## V₆PtNi (space group Pm3̄, #200)
PBEsol results
remark: doubtful
electron-phonon resistivity at 300 K: 121.6 μΩ-cm